DFT results

Crystal; Symmetry; System; Theory; Remark; Result
C10H10Fe; P21/c; at 2 GPa; r²SCAN+D3(BJ); -; "longest distance from Fe to its first shell of neighbours 2.032 Å; change in volume -10.97 %"
MnFeGe; Pmmn, orthorhombic; -; DFT (PBEsol); -; longest distance from Fe to its first shell of neighbours 2.699 Å
CoFe7B4; Amm2, orthorhombic; -; DFT (PBEsol); -; longest distance from Fe to its first shell of neighbours 2.656 Å
FeNb2S6; Cm, monoclinic; [010] axis strained uniaxially by -0.8%; HSE06+D3; -; "longest distance from Fe to its first shell of neighbours 2.302 Å; mean transverse strain 0.201 %"
Fe4Co4PtNi; Amm2, orthorhombic; under 15 GPa; DFT (PBEsol); -; "longest distance from Fe to its first shell of neighbours 2.524 Å; change in volume -6.475 %"
FeCo4Ni8; C2/m, monoclinic; under 6 GPa; DFT (PBEsol); -; "longest distance from Fe to its first shell of neighbours 2.441 Å; change in volume -2.378 %"
C10H14FeN4O12; P-1; at 4 GPa; r²SCAN+rVV10; -; "longest distance from Fe to its first shell of neighbours 2.109 Å; change in volume -10.92 %"
FeAuSb4; P2/m; -1.5% biaxial strain in the (001) plane; DFT (r2SCAN); -; "longest distance from Fe to its first shell of neighbours 2.532 Å; strain normal to the (001) plane 0.716 %"
Fe9Ge; C2/m, monoclinic; [001] axis strained uniaxially by +2.4%; DFT (PBEsol); -; "longest distance from Fe to its first shell of neighbours 2.919 Å; mean transverse strain -0.471 %"
FePd8Cu2; C2/m, monoclinic; biaxial ε∥ = -1%, (001) plane; DFT (PBEsol); -; "longest distance from Fe to its first shell of neighbours 2.710 Å; strain normal to the (001) plane 1.048 %"
MnFe5CoNi; Immm; +3% biaxial strain in the (001) plane; DFT (PBEsol); -; "longest distance from Fe to its first shell of neighbours 2.445 Å; strain normal to the (001) plane -3.468 %"
Cr3Fe; Cmcm, orthorhombic; biaxial ε∥ = -0.8%, (001) plane; DFT (r2SCAN); -; "longest distance from Fe to its first shell of neighbours 2.832 Å; strain normal to the (001) plane -2.249 %"
FeCoPtNi; Pmmm; +1% biaxial strain in the (001) plane; DFT (PBEsol); -; "longest distance from Fe to its first shell of neighbours 2.578 Å; strain normal to the (001) plane -1.016 %"
FeMnPtPd2Ni3; Pm, monoclinic; under 1.5 GPa; DFT (PBEsol); -; "longest distance from Fe to its first shell of neighbours 2.716 Å; change in volume -0.650 %"
h-triiron tetraoxide; Cmcm, orthorhombic; under 15 GPa; DFT (r2SCAN); not the ground state; "longest distance from Fe to its first shell of neighbours 2.101 Å; change in volume -5.889 %"
YMnFeSi2; F222, orthorhombic; under 12 GPa; DFT (PBEsol); -; "longest distance from Fe to its first shell of neighbours 2.251 Å; change in volume -6.633 %"
orthorhombic iron disilicide; -; under 4 GPa; hybrid DFT (HSE06); -; "longest distance from Fe to its first shell of neighbours 2.397 Å; change in volume -1.864 %"
C5FeO5; C2/c, monoclinic; under 2 GPa; HSE06+D3; -; "longest distance from Fe to its first shell of neighbours 1.791 Å; change in volume -12.97 %"
Fe3Co4Ni5; Pmm2, orthorhombic; biaxial ε∥ = +0.5%, (001) plane; DFT (PBEsol); -; "longest distance from Fe to its first shell of neighbours 2.484 Å; strain normal to the (001) plane -0.590 %"
Y2FeC; Immm, orthorhombic; -; DFT (PBEsol); -; longest distance from Fe to its first shell of neighbours 1.816 Å
Fe5Ge2; Ibam, orthorhombic; biaxial ε∥ = -1%, (001) plane; DFT (PBEsol); -; "longest distance from Fe to its first shell of neighbours 2.822 Å; strain normal to the (001) plane 1.107 %"
Y4FeRuCo2; Pm, monoclinic; biaxial ε∥ = +0.75%, (010) plane; DFT (PBEsol); -; "longest distance from Fe to its first shell of neighbours 2.195 Å; strain normal to the (010) plane -0.689 %"
Fe2Pd3Pt2Ni; Amm2, orthorhombic; -; DFT (PBEsol); -; longest distance from Fe to its first shell of neighbours 2.827 Å
Fe3PtNi4; C2/m, monoclinic; biaxial ε∥ = -4.5%, (010) plane; DFT (PBEsol); -; "longest distance from Fe to its first shell of neighbours 2.574 Å; strain normal to the (010) plane 5.745 %"
Hf5Fe; C2/m, monoclinic; [001] axis strained uniaxially by +1%; DFT (r2SCAN); -; longest distance from Fe to its first shell of neighbours 2.551 Å
Y2Fe2In; Cmmm; +0.8% biaxial strain in the (010) plane; DFT (r2SCAN); -; "longest distance from Fe to its first shell of neighbours 2.105 Å; strain normal to the (010) plane -0.807 %"
FeIr4; C2/m, monoclinic; biaxial ε∥ = -2%, (001) plane; DFT (PBEsol); -; "longest distance from Fe to its first shell of neighbours 2.693 Å; strain normal to the (001) plane 1.480 %"
C14H8Fe2N6O4S4; P-1, triclinic; under 2 GPa; HSE06+D3; -; "longest distance from Fe to its first shell of neighbours 1.758 Å; change in volume -12.27 %"
Rh2O3(II)-type diiron trioxide; -; biaxial ε∥ = -2.25%, (100) plane; DFT (r2SCAN); -; "longest distance from Fe to its first shell of neighbours 2.255 Å; strain normal to the (100) plane 2.806 %"
Fe2CoCuB4; Imm2, orthorhombic; [100] axis strained uniaxially by -0.8%; DFT (PBEsol); -; "longest distance from Fe to its first shell of neighbours 2.156 Å; mean transverse strain 0.267 %"
Fe5Co2Ni; Cmm2, orthorhombic; -; DFT (PBEsol); -; longest distance from Fe to its first shell of neighbours 2.437 Å
RuFeP4; P2/m, monoclinic; biaxial ε∥ = +1%, (001) plane; hybrid DFT (HSE06); -; "longest distance from Fe to its first shell of neighbours 2.265 Å; strain normal to the (001) plane -0.273 %"